According to r2SCAN+rVV10, the reaction phenol → OPh* + H* (by O-H scission) on bare Ru(0001) surface (supercell area of 1.01 nm²) (remark: not checked against measurements) has a reaction energy with the products still adsorbed and the surface annealed, referenced to the separated reactants of -3.76 eV.
According to scalar-relativistic r2SCAN, an isolated system of two neutral aluminum atoms (most stable electronic state found within the spin-unrestricted approach) has a mean-square total spin ⟨S²⟩ at a distance of 0.8 Å of 2.02, a mean-square total spin ⟨S²⟩ at a distance of 0.9 Å of 2.02, a mean-square total spin ⟨S²⟩ at a distance of 1 Å of 2.02, a mean-square total spin ⟨S²⟩ at a distance of 1.1 Å of 2.02, a mean-square total spin ⟨S²⟩ at a distance of 1.2 Å of 2.02 and a mean-square total spin ⟨S²⟩ at a distance of 1.3 Å of 2.02.
At the PBEsol (partly with r2SCAN force constants) + T-matrix and Boltzmann transport level, Ca at the Si position (Ca_Si) in 3C-carborundum (F4̄3m) (300 K, defect conc. 1E20/cm3, q = +1, 3 unpaired e⁻, relaxation-time approx., excl. free-carrier scattering) (remark: the same calculation in r2SCAN missed its lab check on dopants that give free carriers; the defect's scattering is probably a little low; leaves out scattering by the defect's spin or reorientation; may not be converged in the phonon mesh; from a small supercell, whose images affect the defect strongly) shows a phonon frequency at 50% cumulative lattice thermal conductivity of 2.8 THz and a phonon mean free path at 50% cumulative thermal conductivity of 340 nm.
At the optB88-vdW//rev-vdW-DF2 level, TiF₄/C54-TiSi₂(111) (Si termination, Ti precoverage 17.6 nm⁻²) (A = 1.36 nm²) (remark: the same calculation in rev-vdW-DF2 missed its lab check on clean surfaces; the program warned about an electronic state) shows a binding energy to the surface (negative if bound) of -4.72 eV.
According to TASK, near-interfacial oxygen vacancy in the Al₂O₃/GaN(0001) system (3.8 Å from the N-face GaN (0001̄) interface (interface 2) into the amorphous Al₂O₃, bonded to 4 Al) (remark: one site in one model; not converged with the cell's size; a lower structure may be missing; the same calculation in HSE06 missed its lab check) has a U_eff = E(q+1) + E(q−1) − 2E(q) at q = +1 of -0.71 eV.
According to transition-state theory on ωB97M-V//r2SCAN+rVV10, the reaction C5H7O2* + H2O → Hacac + OH* at a full inhibitor layer of acetylacetone (enol) (bound by Hacac + NH2* → C5H7O2* + NH3; 3.4 per nm²) on amorphous Si₃N₄ with surface densities of 4.3 NH₂ and 4.3 NH per nm² (at a gas pressure of 10 Pa, in a 1.16 nm² simulation cell) (remark: r2SCAN+rVV10 missed its lab check on layers' densities and losses; a higher saddle may lie on the way; its edge-sharing tetrahedra may be unusually reactive; one patch of a glass that a learned potential made; the slab has a lower form) has an Arrhenius activation energy of the reaction from the adsorbed state at 250 °C of 0.99 eV, a log10 of the forward rate constant from the adsorbed state (s⁻¹) at 250 °C of 1.3, a base-10 logarithm of the reverse rate coefficient in s⁻¹ at 250 °C of -1.9 and a decadic logarithm of the reaction probability per incident molecule at 250 °C of -11.9.
According to HSE06-D3(BJ)//r2SCAN+rVV10, the reaction O-H* + Ru(EtCp)(dmpd) → O-Ru(EtCp)* + Hdmpd (Ru(EtCp)(dmpd) = (2,4-dimethylpentadienyl)(ethylcyclopentadienyl)ruthenium) on a-HfO₂ with an OH site density of 6.7 sites/nm² (supercell area of 1.19 nm²) (remark: not checked against measurements; one patch of a glass that a learned potential made) has a ΔE_rxn (separated reactants → adsorbed products) of -0.68 eV, an E(separated products) − E(separated reactants) of 0.31 eV and a desorption energy E_des of the gas-phase product of 0.99 eV.
According to r2SCAN, substitutional Fe (Fe_Cu) in copper (Cu) (Fm3̄m) has a point-defect relaxation volume from a 216-site supercell calculation of 1.3 Å^3, a distance from the point-defect atom to the closest copper atom of 2.54 Å, a Bader net charge of the iron atom forming the defect of 0.43 e and a local magnetic moment of the Fe defect atom, positive when parallel to the cell's total moment of 2.98 μ_B.
According to r2SCAN+rVV10, the etch step (*O)2SiF2 + CH3F(g) → (*O)SiF3 + *OCH3 (CH3F breaking the Si-O back bond) on α-quartz SiO₂(0001) surface with 9.7 geminal OH groups per nm² (in-plane cell area of 1.44 nm²) (remark: this method missed its lab check on barriers) has an activation barrier relative to the adsorbed reactants of 3.14 eV, an energy of the transition state with respect to the infinitely separated reactants of 2.70 eV and an activation barrier in the backward direction from an intermediate of 1.41 eV.
According to RPBE, substitutional Be (Be_Pt) in platinum (Pt) (Fm3̄m) (remark: the same calculation in PBEsol missed its lab check) has an elastic dipole P, with Pij = P δij (positive for expansion of the host) of -7.9 eV.
At the r2SCAN+rVV10//rev-vdW-DF2 level, the reaction Al(acac)I* → AlI* + acac* on Al-terminated θ-CuAl2(001) (acac: acetylacetonate) (remark: this method puts whole depositions too far uphill; the surface itself rearranges) shows a surface reaction energy ΔE, each adsorbate in its own cell of 0.54 eV.
According to r2SCAN+rVV10, an interstitial Zn atom (Znᵢ) in molybdenite (moly disulfide) (P6₃/mmc) (remark: the spin is unsure; a lower state may be missing) has an unpaired electron count at charge +2 of 0.0, an unpaired electron count at charge +1 of 1, an unpaired electron count at charge 0 of 0.0 and a μ_Zn in the PAW sphere at defect charge state q = +1 of 0.13 μ_B.
According to r2SCAN, an O atom (bonded to 4 In; 3.48 Å from the defect) at interstitial H (charge -1; as H on metal; nearest metals Zn at 1.7 Å, In at 1.8 Å, In at 3.1 Å, Zn at 3.1 Å and In at 3.3 Å) in amorphous In-Zn oxide (In:Zn = 1:1) (remark: not checked against measurements; a learned potential made the glass; usually not the lowest form at this charge; includes a lasting rearrangement of the glass; without the cell's charged background, about 0.2 eV higher per unit of positive charge; with the core hole its sign may differ) has an O 1s XPS binding energy shift (initial-state approximation) referenced to the mean of all O sites in the defect-free film of 0.25 eV and a change in the atom's initial-state O 1s binding energy on introducing the defect of 0.00 eV.
According to scalar-relativistic PBE0, an isolated neutral He–Cd atom pair (lowest state identified, atoms colliding head-on, vs. initial relative kinetic energy) (remark: not checked against measurements) has a r_min at 1000 eV of 0.2784 Å and a r_min at 3000 eV of 0.157 Å.
According to r2SCAN with HSE06 band edges, Zn at the Zr position (Zn_Zr) in monoclinic zirconium(IV) oxide (remark: a further charge may be stable) has a maximum stable charge state of 0.00 e and a lowest stable charge state of -2 e.
At the HSE06 on r2SCAN geometries level, an O atom (bonded to 1 Ga and 2 Zn; 3.26 Å from the defect) at an O vacancy holding two H (charge +2; as one H on metal and a hydroxyl; the missing O was bonded to 1 In and 3 Zn; nearest metals Zn at 1.9 Å, Zn at 2.0 Å, Zn at 2.4 Å, In at 2.6 Å and Ga at 3.1 Å) in amorphous In-Ga-Zn oxide (In:Ga:Zn = 1:1:4) (remark: such values missed their lab check; a learned potential made the glass) shows a ¹⁷O NMR quadrupolar coupling parameter C_Q of 4.94 MHz.
At the ωB97M-V//ωB97X-D3(BJ) level, AsBr₃⁻(g) → AsBr₂(g) + Br⁻(g) (remark: not checked against measurements) shows a 0 K dissociation energy of 1.22 eV.
At the r2SCAN+rVV10 level, the reaction Si-H + H2S → Si-SH + H2 of one molecule with one Si-H bond in hydrogenated amorphous silicon carbonitride (SiCN:H) with 39% H (modelled as Si36N22C28H54) (at one 1.5 Å bond picked for a low transition state, with the attacked Si bonded to 2 H, 1 N and 1 C, and the leaving H to 1 Si, with the molecule beside it, before it reacts) (remark: the glass is a bond-switching model) shows a q_Bader(attacked Si) of 2.79 e, a Bader charge of the leaving hydrogen of -0.68 e, a Bader charge on the S atom of the molecule of 0.07 e and a transferred-H Bader charge of -0.03 e.
According to r2SCAN, an O atom (bonded to 1 In, 1 Ga and 1 Zn; 3.59 Å from the defect) at interstitial H (charge -1; as a hydroxyl; nearest metals Zn at 2.5 Å, Ga at 2.5 Å, In at 2.6 Å, Zn at 2.6 Å and Zn at 2.9 Å) in amorphous oxide with a metal composition of In:Ga:Zn = 1:3:6 (remark: not checked against measurements; a learned potential made the glass; metals trap two of the electrons, and in HSE06 such forms are almost never as stable as charge +1; includes a lasting rearrangement of the glass; without the cell's charged background, about 0.2 eV higher per unit of positive charge; with the core hole its sign may differ) has an O 1s XPS binding energy shift (initial-state approximation) referenced to the mean of all O sites in the defect-free film of -0.40 eV and a change in the atom's initial-state O 1s binding energy on introducing the defect of 0.10 eV.
According to harmonic transition-state theory on r2SCAN+rVV10//rev-vdW-DF2, the reaction cyclo[C(C)CHCHCHCH]* → cyclo[C(C)CCHCHCH]* + H* on Rh(111) (remark: the same calculation in rev-vdW-DF2 missed its lab check on barriers; the slab's lower magnetic state isn't used) has a log₁₀ of the forward rate constant kf (s⁻¹) at 200 °C of 2.4, a log₁₀ of the forward rate constant kf (s⁻¹) at 300 °C of 4.4, a log₁₀ of the forward rate constant kf (s⁻¹) at 400 °C of 5.8 and a log10(k_rev/s⁻¹) at 300 °C, per site at unit coverages of 8.2.
According to rev-vdW-DF2, the reaction Ta₄F₂₀(cr) = Ta₄F₂₀(g) (molecular crystal, space group C2/m, Z = 1 in the primitive cell) (remark: this method missed its lab check on differences between like compounds; this functional's sublimation energies depend on the pseudopotentials) has a magnitude of the static lattice energy (vibrations neglected) of 121.4 kJ mol⁻¹, a heat of sublimation at 298 K of 116.5 kJ mol⁻¹, a rigid-molecule static sublimation energy (in-crystal molecular geometry) of 127.2 kJ mol⁻¹ and a negative of the monomer deformation energy in the crystal (−E_def) of -5.8 kJ mol⁻¹.
According to RPBE//rev-vdW-DF2, the O-transfer step from adsorbed CH₃C(O)CHC(CH₂)O to the Mo(321) surface, CH₃C(O)CHC(CH₂)O* → CH₃CCHC(CH₂)O* + O* (remark: not checked against measurements) has a surface reaction energy ΔE, each adsorbate in its own cell of -1.20 eV.
At the ωB97M-V//ωB97X-D3(BJ) level, gaseous Hf(NMe2)4 (name: tetrakis(dimethylamido)hafnium (TDMAH)) shows a N 2p component of the MO emptied upon vertical ionization of 74 %, a H 1s component of the MO emptied upon vertical ionization of 18 % and a root-mean-square orbital radius r_rms of the electron removed by vertical ionization of 2.2 Å.
According to ωB97M-V//ωB97X-D3(BJ), dissociative electron attachment to gas-phase C₂H₅F forming CH₃⁻ and CH₂F (parent molecule: fluoroethane) (remark: not checked against measurements) has a thermochemical onset at 0 K of 3.89 eV.